Computed values

- In₃PAs₂ (space group P3m1), P3m1 ordering, 33% unlike pairs: GFN1-xTB (tight binding) energy relative to the ordered P63mc structure -0.510 meV atom⁻¹